According to HSE06+SOC, IrP$_2$ (space group P2$_1$/c) has a undoped Seebeck coefficient (best conducting, 600 K) of 693 μV/K, a undoped Seebeck coefficient (best conducting, 900 K) of 449 μV/K, a undoped Seebeck coefficient (second, 600 K) of 676 μV/K, a undoped Seebeck coefficient (second, 900 K) of 494 μV/K, a undoped Seebeck coefficient (third, 600 K) of -368 μV/K and a undoped Seebeck coefficient (third, 900 K) of -60 μV/K.

According to DFT-HSE06, Bi$_2$Li$_3$Tb (space group P$\bar{3}$m1) has a undoped Seebeck coefficient (a, 300 K) of -176 μV/K, a undoped Seebeck coefficient (a, 600 K) of -153 μV/K, a undoped Seebeck coefficient (a, 900 K) of -136 μV/K, a undoped Seebeck coefficient (c, 300 K) of 138 μV/K, a undoped Seebeck coefficient (c, 600 K) of 123 μV/K and a undoped Seebeck coefficient (c, 900 K) of 116 μV/K.

At the HSE06+SOC level, O$_2$ScTeY (space group P2$_1$/m) shows a undoped Seebeck coefficient (best conducting, 900 K) of 747 μV/K, a undoped Seebeck coefficient (second, 900 K) of -576 μV/K and a undoped Seebeck coefficient (third, 900 K) of -871 μV/K.

According to r2SCAN+SOC, AgSe$_2$Y (space group P$\bar{4}$2$_1$m) has a undoped Seebeck coefficient (900 K) of -121 μV/K.